Within RPBE//rev-vdW-DF2, cyclo[C(CH)CCHCHCH]_ads → cyclo[C(C)CCHCHCH]_ads + H_ads at the Al/Sc-terminated Al3Sc(111) surface is found to have an activation barrier from the adsorbed reactant of 1.36 eV.
Within r2SCAN+rVV10//rev-vdW-DF2, AlClI3* → AlClI2* + I* on the Al-terminated Al3Ti(110) surface (remark: the same calculation in rev-vdW-DF2 missed its lab check; a bond is so stretched that an adsorbate may be little more than its pieces; further bonds break past the saddle) is found to have an activation barrier from the adsorbed reactant of 0.02 eV.
Within RPBE//rev-vdW-DF2, the reaction Ti(N(CH3)2)2Cl2* → Ti(N(CH3)2)Cl2* + N(CH3)2* on Si-terminated C54-TiSi2(111) precovered with 17.6 Si per nm² (1.36 nm² cell) (remark: the surface itself rearranges; the layer rearranges into a lower form than its reference; the layer has a lower arrangement that the search missed; the saddle has no imaginary mode on a rigid slab; counts from the reactant's rearranged layer; the search may have missed a lower arrangement of the layer; DFT didn't follow the whole path; the reactant is unbound in this method, so this means little) is found to have an activation barrier from the adsorbed reactant of 0.35 eV.
the loss of one H atom from adsorbed C2H5 to the Mo(110) surface, leaving CH3CH* and H* was studied in optB88-vdW//rev-vdW-DF2 (remark: the same calculation in rev-vdW-DF2 missed its lab check), where its activation barrier from the adsorbed reactant equals 0.63 eV.
splitting of CHC(O)CCO* into co-products CHC(C)O* and CO* on the (211) face of iridium was studied in rev-vdW-DF2 (remark: this method missed its lab check), where its activation barrier from the adsorbed reactant equals 0.51 eV.
Within r2SCAN+rVV10//rev-vdW-DF2, the reaction CH3N(CH)CH2* → CH3N(CH)CH* + H* on Ni(111) (remark: the same calculation in rev-vdW-DF2 missed its lab check) is found to have an activation barrier from the adsorbed reactant of 0.51 eV.
Within optB88-vdW//rev-vdW-DF2, the loss of one O atom from adsorbed WOF2 to the W(110) surface, leaving WF2* and O* (remark: the same calculation in rev-vdW-DF2 missed its lab check; the barrier may be too low, as DFT didn't follow the whole path) is found to have an activation barrier from the adsorbed reactant of 0.35 eV and an energy of the transition state relative to the gas-phase reactant of -4.26 eV.
the dissociation of adsorbed AlClI into adsorbed AlCl and I on the Al/Rh-terminated RhAl(110) surface was studied in rev-vdW-DF2 (remark: this method missed its lab check; a pose with a barely broken bond is lower; DFT didn't follow the whole path), where its activation barrier from the adsorbed reactant equals 0.02 eV.
CHOH(a) → CH(a) + OH(a), NiSi(111), Ni/Si termination was studied in r2SCAN+rVV10//rev-vdW-DF2 (remark: the same calculation in rev-vdW-DF2 missed its lab check), where its activation barrier from the adsorbed reactant equals 0.09 eV.
cleavage of hydrogen from surface-bound CH3CH, with CH3C and H both staying adsorbed, on tetragonal MoSi2(112) terminated by silicon was studied in rev-vdW-DF2 (remark: this method missed its lab check), where its activation barrier from the adsorbed reactant equals 0.74 eV.
Within RPBE//rev-vdW-DF2, the dissociation of adsorbed CHOH into adsorbed COH and H on the Co/Si-terminated CoSi(100) surface is found to have an activation barrier from the adsorbed reactant of 0.77 eV.
Within RPBE//rev-vdW-DF2, CH3Cl* → CH3* + Cl* on the N-terminated ε-TaN(10-11) surface is found to have an activation barrier from the adsorbed reactant of 0.19 eV and an energy of the transition state relative to the gas-phase reactant of -0.28 eV.
the surface reaction Al(CH3CH(CH2)CH3)2(acac)(ads) → Al(CH3CH(CH2)CH3)(acac)(ads) + CH3CH(CH2)CH3(ads) on Al/Co-terminated CoAl(110) (acac: acetylacetonate) was studied in optB88-vdW//rev-vdW-DF2 (remark: the same calculation in rev-vdW-DF2 missed its lab check; the program warned about an electronic state; an earlier saddle may be higher), where its activation barrier from the adsorbed reactant equals 0.81 eV and its energy of the transition state relative to the gas-phase reactant equals -1.27 eV.
Within optB88-vdW//rev-vdW-DF2, the dissociation of adsorbed CH2CCCCH2 into adsorbed CH2CCCCH and H on the Co/Si-terminated CoSi2(110) surface (remark: the same calculation in rev-vdW-DF2 missed its lab check) is found to have an activation barrier from the adsorbed reactant of 0.67 eV and an energy of the transition state relative to the gas-phase reactant of -2.47 eV.
the reaction Ru(CO)3* → Ru(CO)2* + CO* on Al-terminated RuAl(100) was studied in rev-vdW-DF2 (remark: this method missed its lab check), where its activation barrier from the adsorbed reactant equals 1.55 eV.
Within RPBE//rev-vdW-DF2, the reaction Ti(Cp)* → Ti(cyclo[CCHCHCHCH])* + H* on Si-terminated TiSi(210) (axes b < c < a) (remark: the barrier may be too low, as DFT didn't follow the whole path) is found to have an activation barrier from the adsorbed reactant of 1.11 eV.
the reaction OCHC(O)O* → OC(O)CO* + H* on Cu(111) was studied in optB88-vdW//rev-vdW-DF2 (remark: the same calculation in rev-vdW-DF2 missed its lab check), where its activation barrier from the adsorbed reactant equals 1.24 eV.
Within RPBE//rev-vdW-DF2, the reaction Ru(cymene)(chd)* → Ru(cymene)* + chd* on Ru(0001) precovered with 0.6 cymene per nm² (1.59 nm² cell, chd: 1,3-cyclohexadiene, cymene: p-cymene) (remark: DFT didn't follow the whole path; the saddle is mainly another motion than the bond's breaking; the reactant is unbound in this method, so this means little) is found to have an activation barrier from the adsorbed reactant of 3.98 eV.
the reaction CH3O* → HCHO* + H* on Si-terminated IrSi(011) (axes b < a < c) was studied in r2SCAN+rVV10//rev-vdW-DF2 (remark: the same calculation in rev-vdW-DF2 missed its lab check), where its activation barrier from the adsorbed reactant equals 1.17 eV.
the reaction RuI* → Ru* + I* on Ru/Si-terminated CsCl-type RuSi(110) was studied in rev-vdW-DF2 (remark: this method missed its lab check), where its activation barrier from the adsorbed reactant equals 0.51 eV.
the reaction SiI2CH3* → CH3* + SiI2* on Si-terminated ZrSi2(021) (axes c < a < b) was studied in optB88-vdW//rev-vdW-DF2 (remark: the same calculation in rev-vdW-DF2 missed its lab check; only an estimate, as no saddle converged), where its activation barrier from the adsorbed reactant equals 1.56 eV.
Within r2SCAN+rVV10//rev-vdW-DF2, the surface reaction MoO(OH)Cl2(ads) → MoOCl2(ads) + OH(ads) on Mo/N-terminated β-Mo2N(001) (remark: the same calculation in rev-vdW-DF2 missed its lab check; may include the slab's own magnetism) is found to have an activation barrier from the adsorbed reactant of 1.05 eV.
the reaction Al(N(CH3)2)2Cl* → Al(N(CH3)2)Cl* + N(CH3)2* on Al-terminated θ-CuAl2(001) was studied in r2SCAN+rVV10//rev-vdW-DF2 (remark: the same calculation in rev-vdW-DF2 missed its lab check), where its activation barrier from the adsorbed reactant equals 0.67 eV and its energy of the transition state relative to the gas-phase reactant equals -2.38 eV.
Within optB88-vdW//rev-vdW-DF2, H loss from CH3N* to give CH2N* and H* on the Si-terminated (210) facet of HfSi (axis convention b < c < a) (remark: the same calculation in rev-vdW-DF2 missed its lab check) is found to have an activation barrier from the adsorbed reactant of 0.99 eV.